Simulation summary

[HSE06 on r2SCAN geometries] melt-quenched amorphous InGaZnO4 (quench rate 270 K/ps), In atom (neighbours O at 2.03, 2.06, 2.11 and 2.13 Å; nearest metal Zn at 3.09 Å; 7.7 Å from the defect) at an O vacancy holding one H (charge 0; as H on metal; the missing O was bonded to 1 In and 2 Ga; nearest metals Ga at 1.7 Å, Ga at 1.7 Å, Zn at 2.9 Å, In at 3.4 Å and Zn at 3.5 Å) (remark: not checked against measurements; a learned potential made the glass; this method's Ga and In couplings were 30 to 70% too small in two measured radicals; the isotropic part lacks core polarization; this form is never the stable one in HSE06): ¹¹⁵In isotropic hyperfine coupling constant = 83.0 MHz, smallest-magnitude eigenvalue of the In-115 hyperfine matrix = 80.0 MHz, ¹¹⁵In A-tensor principal value (middle by absolute value) = 80.0 MHz, ¹¹⁵In hyperfine interaction along the principal axis of strongest coupling = 89.0 MHz